DFT results

| formula | case | theory | remark | result |
|---|---|---|---|---|
| wurtzite CdS (P6₃mc) with an I-for-S substitution of 6.25%, 1.2×10²¹ per cm³ | ordered neutral dopants, r2SCAN+rVV10 lattice parameters of the pristine host, spin-orbit coupling neglected | r²SCAN | not checked against measurements | band velocity at EF normalised to the undoped value after correction for band folding by the dopant array 0.98; spectral weight of the unfolded band at the Fermi surface 89 %; contribution of iodine orbitals to the band on the Fermi surface (FS) 1.8 %; projected weight of the undoped band on the atom to be replaced, at the Fermi surface 3.4 % |
| bulk BAs (F-43m) in which Ge substitutes for 6.25% of the B (N_Ge = 2.3×10²¹ cm⁻³) | without spin-orbit coupling, periodic arrangement of neutral dopant atoms, undoped bulk r2SCAN cell dimensions | TASK on r2SCAN geometries | not checked against measurements | band velocity at EF normalised to the undoped value after correction for band folding by the dopant array 1; spectral weight of the unfolded band at the Fermi surface 87 %; contribution of germanium orbitals to the band on the Fermi surface (FS) 9.8 %; projected weight of the undoped band on the atom to be replaced, at the Fermi surface 2.8 % |
| bulk GaSb (F-43m) in which Se substitutes for 6.25% of the Sb (N_Se = 1.1×10²¹ cm⁻³) | ordered neutral dopants, r2SCAN+rVV10 lattice parameters of the pristine host, spin-orbit coupling neglected | LAK on r2SCAN geometries | not checked against measurements; the mass is rough, as the band is strongly mixed | band velocity at EF normalised to the undoped value after correction for band folding by the dopant array 0.92 |
| Pmc21 MgZnO2 doped with 2.6×10^21 cm^-3 In on Mg sites (12.5% substitution) | ordered alloy, periodic dopants in charge state q = 0, undoped lattice parameters from r2SCAN, w/o SOC | r²SCAN | not checked against measurements; the mass is rough, as the band is strongly mixed | band velocity at EF normalised to the undoped value after correction for band folding by the dopant array 0.89 |